Computed values

Mg2Ga2S5 [P-3m1], -1% biaxial strain in the (0001) plane | HSE06+D3 | volume 19.7 Å³ per atom